DFT results

1. Ge(SeO4)2 (space group P-3): r2SCAN+D4 modulus of elasticity in shear 34 GPa, E-modulus 80 GPa
2. K3PtAu3 (space group Cmcm): r2SCAN, for the best-conducting or the mean polarisation (remark: above a zero of ε1 at 1.31 eV that is too damped to count) lowest plasmon energy for the electric field along the most conductive direction or averaged over directions 6.16 eV
3. Ca4TlPb3 (space group R-3m): r2SCAN, from the optical spectrum Drude plasma energy ħω_p 6.53 eV
4. boric oxide (space group Pbca), temperature: 300, bands: hse06, carriers: electrons, doping: 19: strained cells' levels (r2SCAN, without spin-orbit coupling) deformation potential Ξ of the conduction band 7.7 eV